## HfHS(0001) slab [R-3m]
r²SCAN+rVV10 results
work function: 5.11 eV